Computed values

Within r2SCAN, orthorhombic AlGa3AsSb3 (Pmm2, orthorhombic) (-1.2% biaxial strain in the (100) plane) is found to have an energy relative to the unstrained cell of 3.173 meV/atom and a mean in-plane stress, positive in tension of -1.572 GPa.

hexagonal MoSi2 (+5.4% shear strain between [1-100] and [0001]) was studied in AM05, where its energy relative to the unstrained cell equals 18.01 meV/atom and its shear stress equals 8.102 GPa.

Within OFR2, MgAl2O4 (Cmcm) (+2.25% uniaxial strain along [100], other dimensions held) is found to have an energy relative to the unstrained cell of 6.031 meV/atom and a uniaxial stress, positive in tension of 10.28 GPa.

monoclinic PdTeO3 (P2_1/m, monoclinic) (+1% biaxial strain in the (001) plane, other dimensions held) was studied in rVV10, where its energy relative to the unstrained cell equals 0.869 meV/atom and its mean in-plane stress, positive in tension equals 0.857 GPa.

Within PET-OMAD-S (machine-learned potential), AlN (F-43m) (+3.6% shear strain between [001] and [110]) is found to have an energy relative to the unstrained cell of 6.925 meV/atom and a shear stress of 5.892 GPa.

AgInTe2 (I-42d) (-2.4% biaxial strain in the (100) plane, other dimensions held) was studied in r2SCAN, where its energy relative to the unstrained cell equals 11.62 meV/atom and its mean in-plane stress, positive in tension equals -2.405 GPa.

hexagonal Al5C3N (P6_3mc, hexagonal) (-1% biaxial strain in the (0001) plane) was studied in LDA, where its energy relative to the unstrained cell equals 3.439 meV/atom and its mean in-plane stress, positive in tension equals -4.777 GPa.

Ca4AsP11 (P1) (+1% biaxial strain in the (100) plane) was studied in PBEsol, where its energy relative to the unstrained cell equals 0.900 meV/atom and its mean in-plane stress, positive in tension equals 0.672 GPa.

cubic MgO (Fm-3m, cubic) (+2% uniaxial strain along [001], other dimensions held) was studied in PET-OMAD-S (machine-learned potential), where its energy relative to the unstrained cell equals 3.205 meV/atom and its uniaxial stress, positive in tension equals 5.204 GPa.

Within vdW-DF3-opt1, wurtzite BeTe (+1.5% biaxial strain in the (11-20) plane, other dimensions held) is found to have an energy relative to the unstrained cell of 4.186 meV/atom and a mean in-plane stress, positive in tension of 2.142 GPa.

rhombohedral SnPbTe2 (R3m, rhombohedral) (+2.4% uniaxial strain along [1-100]) was studied in CHGNet 0.3.0 (machine-learned potential), where its energy relative to the unstrained cell equals -0.559 meV/atom and its uniaxial stress, positive in tension equals 0.092 GPa.

Al3BN2P2 (P-4m2) (+2.4% biaxial strain in the (001) plane, other dimensions held) was studied in PBEsol, where its energy relative to the unstrained cell equals 15.23 meV/atom and its mean in-plane stress, positive in tension equals 7.546 GPa.

orthorhombic TlAgTe (Pnma, orthorhombic) (+1.6% biaxial strain in the (001) plane) was studied in PBEsol, where its energy relative to the unstrained cell equals 1.125 meV/atom and its mean in-plane stress, positive in tension equals 0.415 GPa.

theta-Al2O3 (+2.4% uniaxial strain along [100], other dimensions held) was studied in PBEsol, where its energy relative to the unstrained cell equals 4.159 meV/atom and its uniaxial stress, positive in tension equals 6.292 GPa.

Within r2SCAN, trigonal RhBaO6I (P312, trigonal) (+2.25% shear strain between [11-20] and [0001]) is found to have an energy relative to the unstrained cell of 0.840 meV/atom and a shear stress of 0.767 GPa.

Within PBEsol, galena (PbS) (Fm-3m) (-0.5% uniaxial strain along [110]) is found to have an energy relative to the unstrained cell of 0.145 meV/atom and a uniaxial stress, positive in tension of -0.320 GPa.

Within LDA, tetragonal GeSi3 (P-4m2, tetragonal) (+2.4% uniaxial strain along [100]) is found to have an energy relative to the unstrained cell of 5.398 meV/atom and a uniaxial stress, positive in tension of 3.527 GPa.

Within LDA, rhombohedral perovskite NbKO3 (+4.5% uniaxial strain along [11-20]) is found to have an energy relative to the unstrained cell of 14.78 meV/atom and a uniaxial stress, positive in tension of 8.874 GPa.

Within PET-OMat-S (machine-learned potential), delafossite AlCuO2 (R-3m, rhombohedral) (+1% biaxial strain in the (10-10) plane) is found to have an energy relative to the unstrained cell of 2.789 meV/atom and a mean in-plane stress, positive in tension of 4.271 GPa.

orthorhombic Mg2GeO4 (Imma, orthorhombic) (+2% uniaxial strain along [001], other dimensions held) was studied in GAM, where its energy relative to the unstrained cell equals 2.138 meV/atom and its uniaxial stress, positive in tension equals 3.770 GPa.

BeMgZn2S4 (P-42m) (-1.5% biaxial strain in the (100) plane, other dimensions held) was studied in PET-OMat-S (machine-learned potential), where its energy relative to the unstrained cell equals 4.274 meV/atom and its mean in-plane stress, positive in tension equals -2.438 GPa.

Within PET-OMAD-S (machine-learned potential), tetragonal ZnMg3O4 (P4/nmm, tetragonal) (-2.25% biaxial strain in the (001) plane) is found to have an energy relative to the unstrained cell of 10.15 meV/atom and a mean in-plane stress, positive in tension of -8.040 GPa.

Within PET-OMat-S (machine-learned potential), tetragonal ZnBeS2 (P-4m2, tetragonal) (-3% biaxial strain in the (001) plane) is found to have an energy relative to the unstrained cell of 12.16 meV/atom and a mean in-plane stress, positive in tension of -3.889 GPa.

B1 CaO (-0.8% biaxial strain in the (111) plane) was studied in LDA, where its energy relative to the unstrained cell equals 1.451 meV/atom and its mean in-plane stress, positive in tension equals -2.152 GPa.